| Formula | System | Functional | Remark | Stable defect charge from VBM to CBM of amorphous In<sub>3</sub>GaZn<sub>2</sub>O<sub>8</sub> [e] |
|---|---|---|---|---|
| near-interface Sn_In in an a-HfO<sub>2</sub>/a-In<sub>3</sub>GaZn<sub>2</sub>O<sub>8</sub> stack | at a depth of 6.6 Å in amorphous In<sub>3</sub>GaZn<sub>2</sub>O<sub>8</sub> from interface 1 | r2SCAN | one site in one model; shallow levels aren't counted | 1 |
| extra H atom at an interstitial site near the amorphous Al<sub>2</sub>O<sub>3</sub>/amorphous In<sub>3</sub>GaZn<sub>2</sub>O<sub>8</sub> interface | 0.5 Å inside a-In<sub>3</sub>GaZn<sub>2</sub>O<sub>8</sub> from interface 1, coordinated by 1 O (q = +1) or by 1 In and 1 Zn (q = -1) | TASK | one site in one model; shallow levels aren't counted; its depth differs with its charge | 1 |